DFT results

When a F–F defect pair (F(O)–F(i)) in m-HfO2 (charge +1, spin 1/2, on the O site with 3 Hf at a mean 2.08 Å, about C1 symmetry, nucleus: Hf with 7 O at 2.04 to 2.24 Å, 4.24 Å from the atom with the most spin) is calculated with PBEsol on HSE06 geometries (remark: a lower, rearranged state exists; the isotropic part lacks core polarization), the Hf-177 isotropic HFCC is 10.2 MHz and the ¹⁷⁷Hf anisotropic hyperfine parameter b (A∥ = a + 2b) is 3.32 MHz.